Calculated properties

Ba4Ag2Ga in R-3m, neutral Ba vacancy (5-fold site), 28-atom cell, from the pure elements / DFT-PBEsol / defect formation energy: 1.37 eV